* nickel copper telluride (Ni3Cu3Te) [C2/m]: PET-OMat, harmonic, on a structure that the potential relaxed and DFT didn't lowest Γ-point optical phonon frequency from a machine-learned potential (negative if imaginary) 9 1/cm, maximum phonon frequency at Γ from a machine-learned interatomic potential (no NAC) 274 1/cm, phonon ω_min over cell-doubling q (ML potential, < 0 if imaginary) 4 1/cm, MLIP minimum phonon frequency ω_min (negative if imaginary, otherwise 0) 0 1/cm, upper limit of the phonon spectrum predicted by an ML potential 279 1/cm, ⟨ωph⟩ (ML potential) 170 1/cm
* niobium ruthenium sulfide (NbRuS4) [Pc]: PET-MAD, harmonic, on a structure that the potential relaxed and DFT didn't lowest Γ-point optical phonon frequency from a machine-learned potential (negative if imaginary) 24 1/cm, maximum phonon frequency at Γ from a machine-learned interatomic potential (no NAC) 418 1/cm, phonon ω_min over cell-doubling q (ML potential, < 0 if imaginary) -34 1/cm, MLIP minimum phonon frequency ω_min (negative if imaginary, otherwise 0) -34 1/cm, upper limit of the phonon spectrum predicted by an ML potential 435 1/cm
* titanium gold phosphide (TiAuP) [Pm]: PET-MAD, harmonic, on a structure that the potential relaxed and DFT didn't lowest Γ-point optical phonon frequency from a machine-learned potential (negative if imaginary) 12 1/cm, maximum phonon frequency at Γ from a machine-learned interatomic potential (no NAC) 444 1/cm, phonon ω_min over cell-doubling q (ML potential, < 0 if imaginary) 6 1/cm, MLIP minimum phonon frequency ω_min (negative if imaginary, otherwise 0) 0 1/cm, upper limit of the phonon spectrum predicted by an ML potential 444 1/cm, ⟨ωph⟩ (ML potential) 204 1/cm
* Cd3TeO5 [P21]: PET-MAD, harmonic, on a structure that the potential relaxed and DFT didn't lowest Γ-point optical phonon frequency from a machine-learned potential (negative if imaginary) 20 1/cm, maximum phonon frequency at Γ from a machine-learned interatomic potential (no NAC) 712 1/cm, phonon ω_min over cell-doubling q (ML potential, < 0 if imaginary) -43 1/cm, MLIP minimum phonon frequency ω_min (negative if imaginary, otherwise 0) -43 1/cm, upper limit of the phonon spectrum predicted by an ML potential 719 1/cm
* Li5N [C2/c]: PET-MAD, harmonic, on a structure that the potential relaxed and DFT didn't lowest Γ-point optical phonon frequency from a machine-learned potential (negative if imaginary) 120 1/cm, maximum phonon frequency at Γ from a machine-learned interatomic potential (no NAC) 611 1/cm, phonon ω_min over cell-doubling q (ML potential, < 0 if imaginary) 69 1/cm, MLIP minimum phonon frequency ω_min (negative if imaginary, otherwise 0) 0 1/cm, upper limit of the phonon spectrum predicted by an ML potential 611 1/cm, ⟨ωph⟩ (ML potential) 343 1/cm
* TiSbCO5 [C2/m]: PET-MAD, harmonic, on a structure that the potential relaxed and DFT didn't lowest Γ-point optical phonon frequency from a machine-learned potential (negative if imaginary) 58 1/cm, maximum phonon frequency at Γ from a machine-learned interatomic potential (no NAC) 1600 1/cm, phonon ω_min over cell-doubling q (ML potential, < 0 if imaginary) 17 1/cm, upper limit of the phonon spectrum predicted by an ML potential 1673 1/cm
* Ca4P2Se [I-42d]: PET-MAD, harmonic, on a structure that the potential relaxed and DFT didn't lowest Γ-point optical phonon frequency from a machine-learned potential (negative if imaginary) 91 1/cm, maximum phonon frequency at Γ from a machine-learned interatomic potential (no NAC) 286 1/cm, phonon ω_min over cell-doubling q (ML potential, < 0 if imaginary) 68 1/cm, MLIP minimum phonon frequency ω_min (negative if imaginary, otherwise 0) 0 1/cm, upper limit of the phonon spectrum predicted by an ML potential 336 1/cm, ⟨ωph⟩ (ML potential) 178 1/cm
* yttrium zirconium silicide (Y4ZrSi) [Pbcm]: PET-OMat, harmonic, on a structure that the potential relaxed and DFT didn't lowest Γ-point optical phonon frequency from a machine-learned potential (negative if imaginary) 13 1/cm, maximum phonon frequency at Γ from a machine-learned interatomic potential (no NAC) 277 1/cm, phonon ω_min over cell-doubling q (ML potential, < 0 if imaginary) 6 1/cm, MLIP minimum phonon frequency ω_min (negative if imaginary, otherwise 0) 0 1/cm, upper limit of the phonon spectrum predicted by an ML potential 277 1/cm, ⟨ωph⟩ (ML potential) 132 1/cm
* yttrium nickel hafnium nitride (YNiHfN3) [Pnma]: PET-MAD, harmonic, on a structure that the potential relaxed and DFT didn't lowest Γ-point optical phonon frequency from a machine-learned potential (negative if imaginary) 45 1/cm, maximum phonon frequency at Γ from a machine-learned interatomic potential (no NAC) 907 1/cm, phonon ω_min over cell-doubling q (ML potential, < 0 if imaginary) 45 1/cm, MLIP minimum phonon frequency ω_min (negative if imaginary, otherwise 0) 0 1/cm, upper limit of the phonon spectrum predicted by an ML potential 910 1/cm, ⟨ωph⟩ (ML potential) 351 1/cm
* hafnium nickel arsenide (HfNiAs2) [P63/mmc]: PET-MAD, harmonic, on a structure that the potential relaxed and DFT didn't lowest Γ-point optical phonon frequency from a machine-learned potential (negative if imaginary) 32 1/cm, maximum phonon frequency at Γ from a machine-learned interatomic potential (no NAC) 250 1/cm, phonon ω_min over cell-doubling q (ML potential, < 0 if imaginary) 20 1/cm, MLIP minimum phonon frequency ω_min (negative if imaginary, otherwise 0) 0 1/cm, upper limit of the phonon spectrum predicted by an ML potential 256 1/cm, ⟨ωph⟩ (ML potential) 164 1/cm
* magnesium tantalum oxide (MgTa2O5) [Cmc21]: PET-MAD, harmonic, on a structure that the potential relaxed and DFT didn't lowest Γ-point optical phonon frequency from a machine-learned potential (negative if imaginary) 53 1/cm, maximum phonon frequency at Γ from a machine-learned interatomic potential (no NAC) 839 1/cm, phonon ω_min over cell-doubling q (ML potential, < 0 if imaginary) 32 1/cm, MLIP minimum phonon frequency ω_min (negative if imaginary, otherwise 0) 0 1/cm, upper limit of the phonon spectrum predicted by an ML potential 839 1/cm, ⟨ωph⟩ (ML potential) 374 1/cm
* platinum tin oxide (PtSn3O5) [Cm]: PET-MAD, harmonic, on a structure that the potential relaxed and DFT didn't lowest Γ-point optical phonon frequency from a machine-learned potential (negative if imaginary) 11 1/cm, maximum phonon frequency at Γ from a machine-learned interatomic potential (no NAC) 765 1/cm, phonon ω_min over cell-doubling q (ML potential, < 0 if imaginary) -28 1/cm, MLIP minimum phonon frequency ω_min (negative if imaginary, otherwise 0) -28 1/cm, upper limit of the phonon spectrum predicted by an ML potential 776 1/cm
* CuGaP [Pmm2]: PET-MAD, harmonic, on a structure that the potential relaxed and DFT didn't lowest Γ-point optical phonon frequency from a machine-learned potential (negative if imaginary) 13 1/cm, maximum phonon frequency at Γ from a machine-learned interatomic potential (no NAC) 395 1/cm, phonon ω_min over cell-doubling q (ML potential, < 0 if imaginary) 6 1/cm, MLIP minimum phonon frequency ω_min (negative if imaginary, otherwise 0) 0 1/cm, upper limit of the phonon spectrum predicted by an ML potential 395 1/cm, ⟨ωph⟩ (ML potential) 213 1/cm
* bismuth copper nickel oxide (BiCuNi2O6) [Pnnm]: PET-OMat, harmonic, on a structure that the potential relaxed and DFT didn't lowest Γ-point optical phonon frequency from a machine-learned potential (negative if imaginary) 57 1/cm, maximum phonon frequency at Γ from a machine-learned interatomic potential (no NAC) 713 1/cm, phonon ω_min over cell-doubling q (ML potential, < 0 if imaginary) 35 1/cm, MLIP minimum phonon frequency ω_min (negative if imaginary, otherwise 0) 0 1/cm, upper limit of the phonon spectrum predicted by an ML potential 713 1/cm, ⟨ωph⟩ (ML potential) 329 1/cm
* lithium oxide (Li3O2) [C2/m]: PET-MAD, harmonic, on a structure that the potential relaxed and DFT didn't lowest Γ-point optical phonon frequency from a machine-learned potential (negative if imaginary) 150 1/cm, maximum phonon frequency at Γ from a machine-learned interatomic potential (no NAC) 908 1/cm, phonon ω_min over cell-doubling q (ML potential, < 0 if imaginary) 96 1/cm, MLIP minimum phonon frequency ω_min (negative if imaginary, otherwise 0) 0 1/cm, upper limit of the phonon spectrum predicted by an ML potential 922 1/cm, ⟨ωph⟩ (ML potential) 439 1/cm
* Al2MoO5 [P21/c]: PET-MAD, harmonic, on a structure that the potential relaxed and DFT didn't lowest Γ-point optical phonon frequency from a machine-learned potential (negative if imaginary) 72 1/cm, maximum phonon frequency at Γ from a machine-learned interatomic potential (no NAC) 866 1/cm, phonon ω_min over cell-doubling q (ML potential, < 0 if imaginary) 36 1/cm, MLIP minimum phonon frequency ω_min (negative if imaginary, otherwise 0) 0 1/cm, upper limit of the phonon spectrum predicted by an ML potential 866 1/cm, ⟨ωph⟩ (ML potential) 438 1/cm
* strontium gallium oxide (Sr3GaO2) [C2/m]: PET-OMat, harmonic, on a structure that the potential relaxed and DFT didn't lowest Γ-point optical phonon frequency from a machine-learned potential (negative if imaginary) -4 1/cm, maximum phonon frequency at Γ from a machine-learned interatomic potential (no NAC) 427 1/cm, phonon ω_min over cell-doubling q (ML potential, < 0 if imaginary) -13 1/cm, upper limit of the phonon spectrum predicted by an ML potential 436 1/cm
* calcium iridium oxide (CaIr2O5) [P42/mnm]: PET-OMat, harmonic, on a structure that the potential relaxed and DFT didn't lowest Γ-point optical phonon frequency from a machine-learned potential (negative if imaginary) 62 1/cm, maximum phonon frequency at Γ from a machine-learned interatomic potential (no NAC) 687 1/cm, phonon ω_min over cell-doubling q (ML potential, < 0 if imaginary) 35 1/cm, MLIP minimum phonon frequency ω_min (negative if imaginary, otherwise 0) 0 1/cm, upper limit of the phonon spectrum predicted by an ML potential 687 1/cm, ⟨ωph⟩ (ML potential) 362 1/cm
* silver titanium niobium oxide (AgTiNbO5) [C2/m]: PET-MAD, harmonic, on a structure that the potential relaxed and DFT didn't lowest Γ-point optical phonon frequency from a machine-learned potential (negative if imaginary) 40 1/cm, maximum phonon frequency at Γ from a machine-learned interatomic potential (no NAC) 855 1/cm, phonon ω_min over cell-doubling q (ML potential, < 0 if imaginary) 16 1/cm, MLIP minimum phonon frequency ω_min (negative if imaginary, otherwise 0) 0 1/cm, upper limit of the phonon spectrum predicted by an ML potential 856 1/cm, ⟨ωph⟩ (ML potential) 338 1/cm
* Cs2Ba2OTe2 [I4/mmm]: a learned potential, harmonic, on a structure that the potential relaxed and DFT didn't lowest Γ-point optical phonon frequency from a machine-learned potential (negative if imaginary) 44 1/cm, maximum phonon frequency at Γ from a machine-learned interatomic potential (no NAC) 189 1/cm, phonon ω_min over cell-doubling q (ML potential, < 0 if imaginary) 12 1/cm, MLIP minimum phonon frequency ω_min (negative if imaginary, otherwise 0) 0 1/cm, upper limit of the phonon spectrum predicted by an ML potential 328 1/cm, ⟨ωph⟩ (ML potential) 94 1/cm
* AlSn2Se5F [C2/m]: PET-MAD, harmonic, on a structure that the potential relaxed and DFT didn't lowest Γ-point optical phonon frequency from a machine-learned potential (negative if imaginary) 5 1/cm, maximum phonon frequency at Γ from a machine-learned interatomic potential (no NAC) 674 1/cm, phonon ω_min over cell-doubling q (ML potential, < 0 if imaginary) -15 1/cm, upper limit of the phonon spectrum predicted by an ML potential 724 1/cm
* scandium vanadium germanide (ScV2Ge) [Cmcm]: PET-OMat, harmonic, on a structure that the potential relaxed and DFT didn't lowest Γ-point optical phonon frequency from a machine-learned potential (negative if imaginary) 28 1/cm, maximum phonon frequency at Γ from a machine-learned interatomic potential (no NAC) 299 1/cm, phonon ω_min over cell-doubling q (ML potential, < 0 if imaginary) 11 1/cm, MLIP minimum phonon frequency ω_min (negative if imaginary, otherwise 0) 0 1/cm, upper limit of the phonon spectrum predicted by an ML potential 299 1/cm, ⟨ωph⟩ (ML potential) 193 1/cm
* AlSi3N5 [P21/m]: PET-MAD, harmonic, on a structure that the potential relaxed and DFT didn't lowest Γ-point optical phonon frequency from a machine-learned potential (negative if imaginary) 48 1/cm, maximum phonon frequency at Γ from a machine-learned interatomic potential (no NAC) 1070 1/cm, phonon ω_min over cell-doubling q (ML potential, < 0 if imaginary) 24 1/cm, MLIP minimum phonon frequency ω_min (negative if imaginary, otherwise 0) 0 1/cm, upper limit of the phonon spectrum predicted by an ML potential 1096 1/cm, ⟨ωph⟩ (ML potential) 590 1/cm
* Zr2OSe3 [P-3m1]: PET-MAD, harmonic, on a structure that the potential relaxed and DFT didn't lowest Γ-point optical phonon frequency from a machine-learned potential (negative if imaginary) 2 1/cm, maximum phonon frequency at Γ from a machine-learned interatomic potential (no NAC) 666 1/cm, phonon ω_min over cell-doubling q (ML potential, < 0 if imaginary) -208 1/cm, MLIP minimum phonon frequency ω_min (negative if imaginary, otherwise 0) -208 1/cm, upper limit of the phonon spectrum predicted by an ML potential 666 1/cm